Simulation summary

## Pd₆CuBi [P4/mmm]
r2SCAN results
calculated electronic band gap: 0.00 eV

## K₂Na₂HgSb₂ [R3̄m]
r²SCAN+rVV10 results
K-site V_zz: 0.82 ×10²¹ V/m²
K-site field-gradient asymmetry parameter: 0.00
magnitude of the K quadrupole coupling constant: 1.20 MHz
highest ν_NQR(K): 0.598 MHz
Na-site V_zz: 1.32 ×10²¹ V/m²
Na-site field-gradient asymmetry parameter: 0.00

## Ti₅Co₄Au [P4/mmm]
r2SCAN results
V/N: 14.1 Å3/atom

## Cd₃BeTe₄ [I4̄2m]
r²SCAN+rVV10 results
energy above hull (E_hull): 15 meV per atom
atomization energy per atom: 2.72 eV/atom
density: 5.73 g/cm^3
E_form (SOC): -0.479 eV/atom

## NH4NbO(C2O4)2·4H2O [P21/m]
r²SCAN+rVV10 shifted to the HSE06 gap results
lowest photon energy with direct absorption coefficient α_dir ≥ 1 μm⁻¹: 5.27 eV
calculated excess of the optical onset over the energy gap: 0.08 eV
lowest photon energy with direct absorption coefficient α_dir ≥ 10 μm⁻¹: 6.12 eV
α at 589 nm (direct transitions only): 0.00 per μm
ideal solar cell efficiency for a 0.5 μm thick absorber with direct absorption only: 0.0 %

## Rh6Ir2Pt [C2/m]
r2SCAN results
shear elastic modulus: 171 GPa
Young's modulus (Y): 431 GPa
Poisson's ratio (μ): 0.26
density: 15.8 g/cm^3
bulk modulus B: 302 GPa
universal elastic anisotropy index: 0.23

## WMo3Te6Se2 [P-6m2]
r²SCAN+rVV10 results
energy above hull (E_hull): 27 meV per atom
atomization energy per atom: 4.26 eV/atom
density: 7.94 g/cm^3
E_form (SOC): -0.344 eV/atom

## Mn₂RhPt [I4/mmm]
r2SCAN results
mean net atomic charge of Mn from Bader analysis: 0.86 e
mean net atomic charge of Rh from Bader analysis: -0.60 e
mean net atomic charge of Pt from Bader analysis: -1.12 e

## Cs₄Y₃NpS₈ [R3̄m]
r²SCAN+rVV10 results
energy above hull (E_hull): 5 meV per atom
atomization energy per atom: 4.97 eV/atom
density: 4.61 g/cm^3

## Tl₃I₂Cl [C2/c]
r²SCAN shifted to the HSE06 gap + spin-orbit coupling results
refractive index in the long-wavelength limit: 2.39
high-frequency relative permittivity: 5.71
refractive index n (λ = 589 nm): 2.64
double refraction at long wavelengths: 0.011
birefringence Δn at 589 nm: 0.019
lowest photon energy with direct absorption coefficient α_dir ≥ 1 μm⁻¹: 2.43 eV

## Dy₃Cu₄Si₄ [Immm]
r2SCAN results
worst-axis ρ_0λ: 49.0 ×10⁻¹⁶ Ω m²

## K₂NpO₂Cl₄ [C2/m]
r²SCAN+rVV10 results
density of states effective mass for electrons: 10 m0
300 K effective density of conduction-band states N_C: 8e+20 cm^-3
splitting between the lowest CB and the next like-spin CB: 0.03 eV
energy of the opposite-spin conduction band minimum above the CBM: 0.48 eV
m_dh*: 26 m0
300 K effective density of valence-band states N_V: 3.3e+21 cm^-3